Computed values

DFT (PBEsol) gives MgRuAgIn [P4̄2m, #111] a D(E) averaged from about 0.4 eV below to about 0.4 eV above EF of 0.442 states/eV per atom.

optPBE-vdW gives Pd8Ni3Pt [P1] (+1.6% uniaxial strain along [100]) a D(E) averaged from about 0.4 eV below to about 0.4 eV above EF of 1.595 states/eV per atom, a spin polarization P close to the Fermi level of -39.81 % and a highest spin magnetic moment among all atomic sites of 0.881 μ_B.

r2SCAN+rVV10 predicts that Au6Si2O7 [C2/m] has a D(E) averaged from about 0.4 eV below to about 0.4 eV above EF of 0.111 states/eV per atom.

DFT (PBEsol) gives Sr₄Pd₈Bi₃Sb [Fmm2, #42] (+3% biaxial strain parallel to (010)) a D(E) averaged from about 0.4 eV below to about 0.4 eV above EF of 0.469 states/eV per atom, a strain energy per atom of 12.28 meV per atom and a mean in-plane normal stress in the tension-positive convention of 2.665 GPa.

OFR2 gives WTa₂Al₈ [C2/m, #12] (-1% strain applied along the [001] axis) a D(E) averaged from about 0.4 eV below to about 0.4 eV above EF of 0.382 states/eV per atom.

DFT-LDA gives WPtGe [Pnma, #62] a D(E) averaged from about 0.4 eV below to about 0.4 eV above EF of 0.644 states/eV per atom.

MS-B86bl gives CuAsSe₄ [I4₁md, #109] a D(E) averaged from about 0.4 eV below to about 0.4 eV above EF of 0.697 states/eV per atom.

DFT-LDA gives ordered Ba₀.₇₅Ca₀.₂₅TaIr [I4mm, #107] a D(E) averaged from about 0.4 eV below to about 0.4 eV above EF of 0.835 states/eV per atom.

DFT (PBEsol) gives Fe5BGe2 [I4/mcm] (+2% biaxial strain in the (100) plane) a D(E) averaged from about 0.4 eV below to about 0.4 eV above EF of 0.890 states/eV per atom, a spin polarization P close to the Fermi level of -56.11 %, a highest spin magnetic moment among all atomic sites of 2.043 μ_B and a mean in-plane normal stress in the tension-positive convention of 5.499 GPa.

DFT (PBEsol) predicts that CaTiSeO₆ [P3̄1m, #162] has a D(E) averaged from about 0.4 eV below to about 0.4 eV above EF of 0.510 states/eV per atom, a spin polarization P close to the Fermi level of -30.52 %, a highest spin magnetic moment among all atomic sites of 0.161 μ_B and an energy relative to the ordered P312 structure of 222.0 meV per atom.

hybrid DFT (HSE06) predicts that In₂GaAs₃ [C2/m, #12] (1 GPa) has a D(E) averaged from about 0.4 eV below to about 0.4 eV above EF of 0.251 states/eV per atom.

DFT-LDA gives Ni₄AgSe₈ [F4̄3m, #216] a D(E) averaged from about 0.4 eV below to about 0.4 eV above EF of 0.621 states/eV per atom.

DFT-LDA gives Ti2TaMoC3 [P1] a D(E) averaged from about 0.4 eV below to about 0.4 eV above EF of 0.419 states/eV per atom.

hybrid DFT (HSE06) predicts that SnSTe [Aem2, #39] (remark: doubtful: a label or description may not fit the structure that was computed) has a D(E) averaged from about 0.4 eV below to about 0.4 eV above EF of 0.161 states/eV per atom.

DFT (PBEsol) predicts that ZrRuSi [Ima2, #46] has a D(E) averaged from about 0.4 eV below to about 0.4 eV above EF of 0.418 states/eV per atom and an energy per atom referenced to the P6̄2m structure of -4.60 meV per atom.

DFT (PBEsol) gives Mg₂ScPd₉ [R3̄m, #166] (4 GPa) a D(E) averaged from about 0.4 eV below to about 0.4 eV above EF of 0.638 states/eV per atom.